First-principles data

- TiSbTe (space group C2/m, monoclinic), neutral antisite antimony on the titanium sublattice (Sb_{Ti}), 30-atom cell: PBEsol+DMFT largest lasting moment of a d shell in the paramagnet 0.124 μB, largest instantaneous moment of a d shell 1.639 μB
- Sn2Ru (space group I4/mcm, tetragonal): PBEsol+DMFT largest lasting moment of a d shell in the paramagnet 0.128 μB, largest instantaneous moment of a d shell 1.456 μB, mass enhancement of the quasiparticles 1.136
- MnLiO2 (space group Fddd, orthorhombic), zinc substituting for lithium (Zn_{Li}), 1 in 8: PBEsol+DMFT largest lasting moment of a d shell in the paramagnet 4.789 μB, largest instantaneous moment of a d shell 4.809 μB
- Heusler Co2FeGe (space group Fm-3m, cubic), platinum substituting for germanium (Pt_{Ge}), 12.5% Pt: PBEsol+DMFT largest lasting moment of a d shell in the paramagnet 2.571 μB, largest instantaneous moment of a d shell 2.767 μB